At the r2SCAN on r2SCAN+rVV10 geometries level, a Si atom (in ClH2Si; bonded to 2 H and Cl, and to Si of the surface) of reacted SiH2Cl2 (split into ClH2Si (on Si) and Cl (on Si)) on Si(111)-2×2 with adatoms plus rest atoms, clean (adsorption density 0.65 nm⁻²) (remark: the real surface's full reconstruction is left out; other products may be lower) shows a ground-state QTAIM charge of Si of 1.93 e, a Q$_{Bader}$ of Si (final state, incl. core-hole charge) of 1.03 e and a screening electrons gained by the adsorbate with the core hole (Bader count, which overstates charge transfer) of 0.75.
At the DFT (r2SCAN) level, C on N's site next to a vacancy of N in Si2N2O in Cmc21 (charge +2, atom: Si with 1 O at 1.60 Å, 1 N at 1.68 Å and 1 C at 1.70 Å, 1.7 Å from the defect) shows a Si Bader charge q (ground state) of 2.82 e and a shift in the QTAIM atomic charge of Si from its value in the defect-free crystal of -0.31 e.
According to DFT (r2SCAN), the Al-Si pair (Al$_{\mathrm{Y}}$–Si$_{\mathrm{Y}}$) in C-type yttrium sesquioxide (charge +1, on the Y site with 6 O at 2.28 Å and the Y site with 6 O at 2.25 to 2.33 Å, atom: Si with 4 O at 1.66 to 1.69 Å, part of the defect) has a Si Bader charge q (ground state) of 3.16 e.
According to r2SCAN on r2SCAN+rVV10 geometries, a surface Si atom (bonded to 4 Ni, and to N of the adsorbate; level with the adsorbate-free surface's top heavy atom) beside intact adsorbed pyrrole on clean NiSi(010) surface (indexed in Pnma with b as the shortest axis) (adsorption density 0.89 nm⁻²) (remark: the thin slab distorts; the surface is metastable, as it has a lower form) has a ground-state QTAIM charge of Si of 0.81 e and a Q$_{Bader}$ of Si (final state, incl. core-hole charge) of 0.10 e.
According to DFT (r2SCAN), Si on Zr's site in amorphous Ni50Zr50 (mean over sites) (remark: a learned potential made the glass) has a Bader effective charge of Si, positive for electron loss of -0.51 e, a Bader volume of Si of 17.8 Å^3, a m_Si of 0 μB and a distance between Si and the closest atom of 2.34 angstrom.
At the DFT (r2SCAN) level, interstitial Si in MoP in P-6m2 shows a QTAIM atomic charge q(Si) of 1.16 e, a Si site moment, m(Si) of 0 μB, an Ω$_{rel}$ of 14.0 Å^3, a closest Si-P contact of 2.14 angstrom and a closest Si-Mo contact of 2.48 angstrom.
According to r2SCAN on r2SCAN+rVV10 geometries, a Si atom (in a molecule with no bond to the surface; bonded to O and 3 C) of intact adsorbed SiMe3(OMe) on Ru(0001) with a quarter monolayer of atomic oxygen adsorbed at hcp hollows in a (2×2) arrangement (adsorption density 0.99 nm⁻²) (remark: the hole is probably overscreened in this small cell) has a Q$_{Bader}$ of Si (final state, incl. core-hole charge) of 2.17 e and a screening electrons gained by the adsorbate with the core hole (Bader count, which overstates charge transfer) of 0.32.
At the r2SCAN on r2SCAN+rVV10 geometries level, a Si atom (in SiH; bonded to H, and to 4 Ta of the surface) of reacted SiH2Cl2 (split into SiH (on Ta), H (on Ta) and 2 × Cl (on Ta)) on clean (110) surface of tantalum (adsorption density 0.81 nm⁻²) (remark: other products may be lower) shows a ground-state QTAIM charge of Si of -0.07 e, a Q$_{Bader}$ of Si (final state, incl. core-hole charge) of -0.64 e and a screening electrons gained by the adsorbate with the core hole (Bader count, which overstates charge transfer) of 1.24.
According to DFT (r2SCAN), the B-S pair (B$_{\mathrm{C}}$–S$_{\mathrm{C}}$) in 4H-carborundum (4H structure, net charge +1, on one carbon site having 4 silicon atoms 1.89 Å away and another having 4 between 1.88 and 1.90 Å away) has a QTAIM charge of a single Si atom 1.3 Å away from the defect centre of 2.51 e, a 2-atom average of the Si net atomic charge (Bader) at 2.5 Å from the defect center of 2.57 e, a 2-atom average of the Si net atomic charge (Bader) at 2.7 Å from the defect center of 2.72 e, a QTAIM charge of a single Si atom 3.3 Å away from the defect centre of 2.57 e, a 2-atom average of the C net atomic charge (Bader) at 3.5 Å from the defect center of -2.72 e and a QTAIM charge of a single Si atom 3.6 Å away from the defect centre of 2.71 e.
At the r2SCAN on r2SCAN+rVV10 geometries level, a Si atom (in a molecule with no bond to the surface; bonded to H and 3 N) of intact adsorbed SiH(NMe2)3 on hydroxylated α-Al$_{2}$O$_{3}$(0001) termination with 15.3 μ-OH/nm² (adsorption density 0.73 nm⁻²) shows a ground-state QTAIM charge of Si of 2.97 e, a Q$_{Bader}$ of Si (final state, incl. core-hole charge) of 2.71 e and a screening electrons gained by the adsorbate with the core hole (Bader count, which overstates charge transfer) of 0.07.
At the r2SCAN on r2SCAN+rVV10 geometries level, a surface Si atom (bonded to 3 N; 0.1 Å below the adsorbate-free surface's top heavy atom; one of 2 alike) beside reacted WF6 (split into F4W (on N) and 2 × F (on Si)) on bare (10$\bar{1}$0)-oriented β-Si$_{3}$N$_{4}$ surface (adsorption density 0.76 nm⁻²) (remark: other products may be lower) shows a ground-state QTAIM charge of Si of 2.96 e and a Q$_{Bader}$ of Si (final state, incl. core-hole charge) of 2.81 e.